Simulation summary

film of PdS(101) on K2Pt(110) by r²SCAN+rVV10 => W_sep 1.55 J/m², minimum distance across the interface d_min 2.24 Å, interface dipole 3.41 eV